Q: What does EAM (force field) give for hcp Co (#194) (ε_[1$\bar{1}$00] = +1%, uniaxial)?
A: The energy relative to the unstrained structure is 0.780 meV atom⁻¹ and the axial stress under uniaxial loading (tensile positive) is 2.232 GPa.

Q: What does DFT (r2SCAN) give for Li2AlGaI8 (C2) (+1.5% uniaxial strain along [001])?
A: The energy relative to the unstrained structure is 0.153 meV atom⁻¹ and the axial stress under uniaxial loading (tensile positive) is 0.078 GPa.

Q: What does PET-OMat-S (machine-learned potential) give for TaCrC (tantalum chromium carbide) (#156) ((11$\bar{2}$0) in-plane biaxial strain of +0.75%)?
A: The energy relative to the unstrained structure is 2.008 meV atom⁻¹ and the mean in-plane stress σ$_{∥}$ (positive = tensile) is 3.425 GPa.

Q: What does PET-OMat-S (machine-learned potential) give for Mg2Zn2S3Se (P3m1) (+1% uniaxial strain along [11-20])?
A: The energy relative to the unstrained structure is 0.458 meV atom⁻¹ and the axial stress under uniaxial loading (tensile positive) is 0.634 GPa.

Task: estimate the r2SCAN+D3(BJ) result for SnHf$_{2}$S$_{4}$TeSe (#8) (+2.25% shear, axes [100] and [010]) (remark: doubtful).
Answer: energy relative to the unstrained structure 1.704 meV atom⁻¹

Q: What does PET-OMAD-S (machine-learned potential) give for alpha-cristobalite GeO$_{2}$ (#92) (ε_[100] = +0.75%, uniaxial)?
A: The energy relative to the unstrained structure is 0.092 meV atom⁻¹ and the axial stress under uniaxial loading (tensile positive) is 0.282 GPa.

Q: What does Tersoff (force field) give for ZnO (zinc oxide) (#156) ((0001) in-plane biaxial strain of -2.4%)?
A: The energy relative to the unstrained structure is 9.722 meV atom⁻¹ and the mean in-plane stress σ$_{∥}$ (positive = tensile) is -5.580 GPa.

Q: What does DFT-PBEsol give for intermetallic TiAuGa (#216) ((001) in-plane biaxial strain of -2.4%)?
A: The energy relative to the unstrained structure is 9.135 meV atom⁻¹ and the mean in-plane stress σ$_{∥}$ (positive = tensile) is -3.300 GPa.